Rb2CaCl4 (No. 139) | DFT (r2SCAN) | shear elastic modulus: 10 GPa | Young modulus: 25 GPa
ordered CdGeAs0.5P1.5 (No. 5), Al interstitial defect | r2SCAN, against HSE06's band edges | donor level below the CBM: 0.39 eV | acceptor ionization energy: 1.22 eV | depth of the deepest CTL from the closest band edge: 0.61 eV
Y16RhHf15O56 (No. 166) | DFT (r2SCAN) (remark: the magnetic order is undecided) | magnetization M: 0.0 Bohr magnetons per atom
MgB2O4 (No. 60) | DFT (r2SCAN) | bulk elastic modulus: 72 GPa
Cd3In2Se6 (No. 146) | the study of doping limits (r2SCAN+rVV10, against HSE06's band edges) | depth of the n-type pinning level below the bottom of the conduction band: -0.07 eV | lowest Fermi level attainable by p-type doping, referenced to the VBM: 0.87 eV | doping limit (lesser of n-type and p-type): -0.07 eV
GaAlSb2 (R3m) | mBJ | calculated E_g^dir − E_g (mBJ): 0.00 eV
CaTiO3 (No. 148) | r2SCAN+U | ρ: 3.72 g/cm^3 | energy relative to competing phases: 46 meV atom⁻¹; vs experimental value: CaTiO3 (orthorhombic, Pnma): density = 4.1 g/cm³
Ga4As3N (No. 215) | r2SCAN+rVV10 | magnetization M: 0.0 Bohr magnetons per atom
stibioclaudetite (SbAsO3) | hybrid DFT (HSE06) | calculated minimum vertical gap between the valence and conduction bands: 4.59 eV
cubic CoO (No. 225) | r2SCAN+rVV10 | maximum local magnetic moment: 2.50 μ_B | μ_0M_s: 0.00 T; vs experimental value: ordered moment = 3.7 μB (rock salt, for Co)
Hf5BN4 (No. 87), (001) face, slab: large | DFT (r2SCAN) | energy of hydrogen adsorption with the regularized-restored SCAN (r²SCAN) functional: -0.20 eV | energy of sulfur adsorption with the regularized-restored SCAN (r²SCAN) functional: -2.09 eV | E_ads(H) − E_ads(S) (r2SCAN): 1.89 eV
Lu11Y12PdO24(O2)12 (No. 8) | DFT (r2SCAN) | volume: 12 Å³ per atom